compound & symmetry & case & functional & remark & result \\
\hline
a 3-atom Au cluster on Ir(111) & - & lowest flat-lying form & r2SCAN+rVV10 & - & shortest Au-Au internuclear distance in the cluster 2.72 Å; d_min to surface Ir 2.69 Å; Σq_Bader over the cluster atoms -0.25 e; ms of the cluster (Hirshfeld, net) 0.0 μB; E_adh (vs. isolated cluster at its as-adsorbed geometry, positive if bound) 7.19 eV \\
doubly H-occupied O vacancy in amorphous indium gallium oxide (In/Ga = 1/2) & - & 7 sampled electron trap sites, EF at the CBM & HSE06 (relaxed in HSE06) & a learned potential made the glass; not checked against measurements & fraction of sites with stable charge state +2 86 %; fraction of sites with stable charge state 0 14 % \\
the aqueous cleavage of the Si-Si bond of SiH2-SiH2 in the ring SiH2(SiH2)3 (a cluster model of amorphous silicon) by HF & - & 3 further explicit waters, etchant at 1 mol/L, associative path & LC-ωPBE-D3(BJ)/SMD//B3LYP-D4 & this method missed its lab check; the change with temperature is unreliable & log₁₀(k_TST/s⁻¹) per bond (80 °C, [etchant] = 1 M) -0.6 \\
gas-phase negative ion formation via e⁻ + WO2H2 → WO2H⁻ + H & - & - & CCSD(T)//ωB97X-D3(BJ) & not checked against measurements; some of this molecule's thresholds have a large triples correction; a ground state's spin is unsure & thermodynamic energy threshold E_thr at 0 K 1.36 eV \\
bare Ru(0001) slab & - & C atom (bonded to H, 2 C and Ru, and to 3 Ru of the surface) of intact adsorbed Ru(EtCp)2, surface concentration Γ = 0.99 nm⁻² & RPBE ΔSCF on r2SCAN+rVV10 geometries & not checked against measurements; at best metastable, as a reacted form is lower & ΔEB(C 1s) after adding the work function Φ of the adsorbate-free surface, relative to C bound to H, 2 C and Ru in gaseous (EtCp)2Ru (1.43, 1.43 and 2.18 Å from its non-H neighbors) 0.69 eV \\
rutile stannic oxide & P42/mnm, tetragonal & In_Sn-H_i pair, charge 0, C1 symmetry, atom: the defect's H, with 1 O as neighbours & r²SCAN & - & on-site IFC along the stiffest principal axis (rest of the lattice fixed) 41.0 eV/Å²; second-largest eigenvalue of the single-atom Hessian (all other atoms frozen) 4.89 eV/Å²; minimum principal value of the onsite force-constant tensor Φii (all other atoms clamped) 2.08 eV/Å²; harmonic zero-point energy difference (H minus D) 92 meV \\
InGaZnO4 (amorphous, quench rate = 270 K/ps) & - & Ga atom (with a share of the trapped electrons; neighbours O at 1.84, 1.91 and 1.95 Å; nearest metal Ga at 2.46 Å; 3.04 Å from the defect) at interstitial H (charge -1; as a hydroxyl; nearest metals Zn at 2.6 Å, In at 2.6 Å, In at 2.7 Å, Ga at 3.0 Å and In at 3.4 Å) & LAK ΔSCF on r2SCAN geometries & not checked against measurements; a learned potential made the glass; metals trap two of the electrons, and in HSE06 such forms are almost never as stable as charge +1; without the cell's charged background, about 0.2 eV higher per unit of positive charge & ΔBE(Ga 2p) relative to the Ga mean in the defect-free film -0.29 eV \\
Pd segregant at the N-terminated Cu(111)/TiN(111) coincidence interface & - & 0.66 nm² of interface per solute atom, surface cell ratio 4:3, relative rotation 30°, residual TiN strain -2.4% / -2.4% & r²SCAN & not checked against measurements; an idealized interface, with no sites tried inside the TiN & free-surface segregation energy, solute on the TiN fracture surface, referenced to a substitutional site in bulk copper (negative if bound) 1.38 eV \\
ZrO2 (polar orthorhombic, No. 29) doped with Zn and W on 3.12% and 3.12% of the cation sites respectively & - & zero pressure, one Zr30ZnWO64 SQS & r2SCAN+rVV10 & - & ECN of O 3.3; mean bond distance of O to its bonded neighbours 2.132 Å \\
solid SiBr4 & - & molecular crystal, space group P21/c, 4 formula units per primitive cell & rev-vdW-DF2 & this method missed its lab check on differences between like compounds; probably too high, as the crystal has no thermal expansion or disorder & molar sublimation entropy Δ_subS_m(298 K, 1 bar) 157 J/(mol K) \\
Al(CH2CHCH2)(C2H5)* → Al(CH2CHCH2)* + C2H5* on Al/Ni-terminated NiAl(110) & - & - & rev-vdW-DF2 & this method missed its lab check & activation energy (Ea) relative to the adsorbed reactant state 0.84 eV \\
Sn5/Mo(110) & - & lowest-energy 3D or upright configuration & r2SCAN+rVV10 & - & shortest Sn-Sn internuclear distance in the cluster 2.93 Å; d_min to surface Mo 2.67 Å; Σq_Bader over the cluster atoms -0.35 e; ms of the cluster (Hirshfeld, net) 0.0 μB; E_adh (vs. isolated cluster at its as-adsorbed geometry, positive if bound) 11.23 eV \\
paratellurite (tellurium(IV) oxide) & - & Li_i & HSE06 & the carriers may be the host's own; a lower state may be missing; a further charge may be stable; this method missed its lab check & only stable charge state 1 e \\
bulk GaN (P63mc) in which tin occupies 6.25% of the gallium positions (impurity density 2.7×10²¹ cm⁻³) & - & periodic charge-neutral doping, pristine r2SCAN lattice constants, SOC not included & LAK on r2SCAN geometries & the same calculation in HSE06 missed its lab check & calculated bandgap shift of the undoped host with the same number of added electrons and a uniform compensating background -0.051 eV; shift of the absorption edge to higher energy in the dopant-free host with the same number of extra electrons in jellium 2.135 eV; electron optical effective mass (undoped host, same electron concentration, jellium background) 0.625 m₀; bare plasma frequency ωp of the dopant-free host with equally many electrons in jellium 2.46 eV \\
alpha-quartz SiO2 & P3221 & As on Si's site next to interstitial O, charge 0, spin 1/2, about C1 symmetry, nucleus: O with 1 Si at 1.61 Å and 1 As at 1.75 Å, 2.4 Å from the atom with the most spin & HSE06 & - & local p-channel spin population (PAW-sphere projection) 0.028 electrons \\
bare monoclinic ZrO2(-111) & - & etch step *Zr + *OH + HBr(g) → *Zr-Br + H2O(g) (HBr turning OH into H2O; once the site has reacted with 1 HBr), 1.33 nm² cell & r2SCAN+rVV10 & - & new Zr–Br bond length in the product 2.73 Å \\
SiH4(ads) → SiH3(ads) + H(ads) on TiSi(210) (Si termination, b < c < a setting) & - & - & rev-vdW-DF2 & - & dTS(Si-H), breaking bond 2.15 Å; imaginary frequency of the transition state (magnitude, rigid slab) 662 1/cm; Bader charge on the adsorbate in the transition state (net) -0.72 e; zero-point energy correction to the forward activation energy -0.10 eV \\
the gas-phase dissociative electron attachment e⁻ + AlMe(PH3) → Al(PH3) + CH3⁻ & - & - & PBE0-D3(BJ)//ωB97X-D3(BJ) & not checked against measurements & thermodynamic energy threshold E_thr at 0 K 2.73 eV \\
Ni2Si & Pnma & (102) surface, outer planes as cut: Si/Ni/Ni/Ni2 at depths of 0.0/0.2/0.7/1.1 Å, axes: 5.0 × 3.7 × 7.0 Å & optB88-vdW//rev-vdW-DF2 & not checked against measurements & surface energy γ (at mid-range chemical potentials) 2.38 J m⁻² \\
an isolated pair of neutral Li and Sc atoms & - & lowest electronic state found, relative to the separate atoms & scalar-relativistic r2SCAN & not checked against measurements & V(r = 0.3 Å) 681.8 eV; V(r = 0.35 Å) 473.5 eV; V(r = 0.4 Å) 338.3 eV; V(r = 0.45 Å) 248.8 eV; V(r = 0.5 Å) 188.5 eV; V(r = 0.6 Å) 116.1 eV \\
TiCl4/fluorinated α-Al2O3(0001) (15.3 bridging F nm⁻²) & - & intact molecule, surface coverage 0.73 nm^-2 & rev-vdW-DF2//r2SCAN+rVV10 & not checked against measurements & adsorption energy (negative if bound) -0.29 eV \\
a-InGaZnO (In:Ga:Zn = 4:2:3) & - & In atom (bonded to 5 O; to 6 O without the defect; 2.74 Å from the defect) at an O vacancy (charge +2; the missing O was bonded to 3 In and 1 Ga; nearest metals In at 2.0 Å, In at 2.4 Å, In at 2.7 Å, Ga at 2.9 Å and In at 3.2 Å) & LAK on r2SCAN geometries & such values missed their lab check, which had only other elements; a learned potential made the glass & ¹¹⁵In quadrupolar coupling constant C_Q 349 MHz \\
clean (001)-oriented C54 TiSi2 surface & - & surface Si atom (bonded to 3 Si and 4 Ti, and to Al of the adsorbate; 0.6 Å below the adsorbate-free surface's top heavy atom) beside intact adsorbed AlMe3, surface concentration Γ = 0.64 nm⁻² & r2SCAN+rVV10 & the thin slab distorts; the surface is metastable, as it has a lower form; a bond of the surface opens & minimum bond distance r_min(Si–Si) 2.29 Å; Si-Si bond length (max) 2.37 Å; minimum bond distance r_min(Si–Ti) 2.52 Å; longest Si-Ti bond distance 2.93 Å; Si(surface)-Al(adsorbate) bond distance 2.58 Å \\
gas-phase ion-pair formation e⁻ + AsH2(tBu) → AsH2⁻ + tBu⁺ + e⁻ & - & - & B2GP-PLYP-D3(BJ)//ωB97X-D3(BJ) & not checked against measurements & thermodynamic energy threshold E_thr at 0 K 7.97 eV \\